YVOSe2 [C2/m], Ca substituting for Y, 1 in 6 by PBEsol+DMFT -> maximum PM-phase persistent d-shell moment 2.073 μB, largest instantaneous d-shell moment m<sub>inst</sub> 2.453 μB
Ta<sub>2</sub>PdS<sub>6</sub> [C2/m], vanadium-for-Ta substitution, doped with 25% vanadium by PBEsol+DMFT -> maximum PM-phase persistent d-shell moment 0.160 μB, largest instantaneous d-shell moment m<sub>inst</sub> 1.746 μB
Hg2CuTi-type Mn<sub>2</sub>CoGe, Pb<sub>Ge</sub>, 1 of 8 replaced by PBEsol+DMFT -> maximum PM-phase persistent d-shell moment 2.902 μB, largest instantaneous d-shell moment m<sub>inst</sub> 3.196 μB
Na2ScCrSe4 [P2/m], neutral Na vacancy (site 1 of 2), 32-atom cell by PBEsol+DMFT -> maximum PM-phase persistent d-shell moment 3.274 μB, largest instantaneous d-shell moment m<sub>inst</sub> 3.478 μB
FeCo<sub>2</sub>Ni [P4mm], (110) surface, 7.0 Å thick layer by PBEsol+DMFT -> maximum PM-phase persistent d-shell moment 2.658 μB, largest instantaneous d-shell moment m<sub>inst</sub> 2.838 μB
TiCo3 [I4/mmm], (100) surface, 5.3 Å film by PBEsol+DMFT -> maximum PM-phase persistent d-shell moment 1.175 μB, largest instantaneous d-shell moment m<sub>inst</sub> 1.711 μB, mass enhancement m*/m 2.398
Co<sub>2</sub>Se<sub>3</sub> (dicobalt triselenide), (0001)-oriented film, ca. 10 Å thick, outermost cobalt exchanged for iron by PBEsol+DMFT -> maximum PM-phase persistent d-shell moment 1.059 μB, largest instantaneous d-shell moment m<sub>inst</sub> 1.900 μB, mass enhancement m*/m 1.932
Mn<sub>3</sub>SnC [Pm-3m], N<sub>C</sub>, 1 of 7 replaced by PBEsol+DMFT -> maximum PM-phase persistent d-shell moment 1.303 μB, largest instantaneous d-shell moment m<sub>inst</sub> 2.304 μB
TiMoNi<sub>2</sub>Al<sub>4</sub> [Pmm2] by PBEsol+DMFT -> maximum PM-phase persistent d-shell moment 0.225 μB, largest instantaneous d-shell moment m<sub>inst</sub> 1.744 μB
CoGe<sub>2</sub> (cobalt digermanide) [Fm-3m] by PBEsol+DMFT -> maximum PM-phase persistent d-shell moment 0.075 μB, largest instantaneous d-shell moment m<sub>inst</sub> 1.331 μB, mass enhancement m*/m 1.182
Co<sub>5</sub>Pd<sub>3</sub> [R3m] by PBEsol+DMFT -> maximum PM-phase persistent d-shell moment 1.755 μB, largest instantaneous d-shell moment m<sub>inst</sub> 1.942 μB
cotunnite hafnium(IV) oxide, Mn<sub>Hf</sub>, 1 of 8 replaced by PBEsol+DMFT -> maximum PM-phase persistent d-shell moment 3.025 μB, largest instantaneous d-shell moment m<sub>inst</sub> 3.226 μB
FeRhNi2 [P4/mmm], neutral Rh-on-Fe antisite, 32-atom cell by PBEsol+DMFT -> maximum PM-phase persistent d-shell moment 2.602 μB, largest instantaneous d-shell moment m<sub>inst</sub> 2.825 μB
YCuO3 [Pnma], neutral O vacancy (next to 1 Cu), 40-atom cell by PBEsol+DMFT -> maximum PM-phase persistent d-shell moment 0.646 μB, largest instantaneous d-shell moment m<sub>inst</sub> 0.946 μB
NbS (niobium(II) sulfide) [P3m1] by PBEsol+DMFT -> maximum PM-phase persistent d-shell moment 0.111 μB, largest instantaneous d-shell moment m<sub>inst</sub> 1.714 μB
HfMn<sub>6</sub>Sn<sub>6</sub> [P6/mmm], (10-11) surface, 4.1 Å thick layer by PBEsol+DMFT -> maximum PM-phase persistent d-shell moment 3.484 μB, largest instantaneous d-shell moment m<sub>inst</sub> 3.640 μB